[r2SCAN+rVV10 with HSE06 band edges] Ga2O3(100) (C2/m)/CaSc2O4(100) (Pnma) junction: valence offset (film less substrate) = -1.06 eV, conduction offset (film less substrate) = -2.08 eV
[r2SCAN+rVV10 with HSE06 band edges] P63mc CdS(0001)A on P-3m1 Li2CeP2(0001): valence offset (film less substrate) = -0.517 eV, conduction offset (film less substrate) = 0.239 eV
[r2SCAN+rVV10 with HSE06 band edges] P3121 BeF2(10-11) on P42/mnm CoF2(100): valence offset (film less substrate) = -3.15 eV, conduction offset (film less substrate) = 2.95 eV
[r2SCAN+rVV10 with HSE06 band edges] MgCl2(0001) (P-3m1)/SnS2(0001) (P-3m1) junction: valence offset (film less substrate) = -1.72 eV, conduction offset (film less substrate) = 3.00 eV
[r2SCAN+rVV10 with HSE06 band edges] Mg2GeO4(111) (Fd-3m)/ScAlN2(100) (Pmc21) [wurtzite (11-20)] junction: valence offset (film less substrate) = -2.43 eV, conduction offset (film less substrate) = -1.39 eV
[r2SCAN+rVV10 with HSE06 band edges] Al2O3(0001) (R-3c)/InP(111)B (F-43m) junction: valence offset (film less substrate) = -2.47 eV, conduction offset (film less substrate) = 4.35 eV
[r2SCAN+rVV10 with HSE06 band edges] LiCl(100) (Fm-3m)/SrO(100) (Fm-3m) junction: valence offset (film less substrate) = -0.371 eV, conduction offset (film less substrate) = 2.75 eV
[r2SCAN+rVV10 with HSE06 band edges] BaZrO3(100) (Pm-3m)/InGaAs2(001) (P-4m2) [zincblende (100)] junction, fit 3: valence offset (film less substrate) = -2.64 eV, conduction offset (film less substrate) = 1.48 eV
[r2SCAN+rVV10 with HSE06 band edges] BeO(11-20) (P63mc)/KO(111) (Cmce) junction: valence offset (film less substrate) = -4.92 eV, conduction offset (film less substrate) = 0.439 eV
[r2SCAN+rVV10 with HSE06 band edges] BaTiF6(01-12) (R-3m)/Sr2NI(10-14) (R-3m) junction: valence offset (film less substrate) = -5.67 eV, conduction offset (film less substrate) = -1.83 eV
[r2SCAN+rVV10 with HSE06 band edges] NaCl(110) (Fm-3m)/Ga2AsP(100) (P-4m2) [zincblende (110)] junction, fit 2: valence offset (film less substrate) = -3.87 eV, conduction offset (film less substrate) = 1.06 eV
[r2SCAN+rVV10 with HSE06 band edges] BeO(10-10) (P63mc)/LiI(110) (Fm-3m) junction, fit 4: valence offset (film less substrate) = -2.85 eV, conduction offset (film less substrate) = 1.78 eV
[r2SCAN+rVV10 with HSE06 band edges] AgAlTe2(101) (I-42d)/CdTe(100) (F-43m) junction, fit 2: valence offset (film less substrate) = 0.169 eV, conduction offset (film less substrate) = 0.840 eV
[r2SCAN+rVV10 with HSE06 band edges] K2Te(111) (Fm-3m)/ZrSiO4(100) (I41/amd) junction: valence offset (film less substrate) = 3.43 eV, conduction offset (film less substrate) = -0.280 eV
[r2SCAN+rVV10 with HSE06 band edges] Fm-3m MgO(100) on Fm-3m CsF(100): valence offset (film less substrate) = 3.01 eV, conduction offset (film less substrate) = 2.36 eV
[r2SCAN+rVV10 with HSE06 band edges] SrMoO4(101) (I41/a)/Bi2O2Se(112) (I4/mmm) junction: valence offset (film less substrate) = -2.42 eV, conduction offset (film less substrate) = 1.82 eV
[r2SCAN+rVV10 with HSE06 band edges] ZnTe(110) (F-43m)/CuInTe2(110) (I-42d) junction: valence offset (film less substrate) = -0.371 eV, conduction offset (film less substrate) = 0.832 eV
[r2SCAN+rVV10 with HSE06 band edges] NaAlF4(010) (Cmcm)/BiO2(100) (C2/c) junction: valence offset (film less substrate) = -2.65 eV, conduction offset (film less substrate) = 4.33 eV
[r2SCAN+rVV10 with HSE06 band edges] R-3c Al2O3(0001) on P63/mmc WS2(0001): valence offset (film less substrate) = -1.88 eV, conduction offset (film less substrate) = 4.81 eV
[r2SCAN+rVV10 with HSE06 band edges] CdTe(110) (F-43m)/BaTe(100) (Fm-3m) junction: valence offset (film less substrate) = 0.201 eV, conduction offset (film less substrate) = -0.551 eV
[r2SCAN+rVV10 with HSE06 band edges] AlF3(10-14) (R-3c)/CaCrO4(101) (I41/amd) junction: valence offset (film less substrate) = -1.76 eV, conduction offset (film less substrate) = 5.42 eV
[r2SCAN+rVV10 with HSE06 band edges] ScN(100) (Fm-3m)/Sc2O3(100) (Ia-3) junction, fit 2: valence offset (film less substrate) = 2.85 eV, conduction offset (film less substrate) = -1.91 eV
[r2SCAN+rVV10 with HSE06 band edges] R-3m RbHoO2(10-14) on C2/c LaNbO4(22-1) (remark: 4f levels left out): valence offset (film less substrate) = 0.370 eV, conduction offset (film less substrate) = 0.173 eV
[r2SCAN+rVV10 with HSE06 band edges] F-43m GaSb(100) on Pm-3m KMnF3(100): valence offset (film less substrate) = 2.70 eV, conduction offset (film less substrate) = -1.76 eV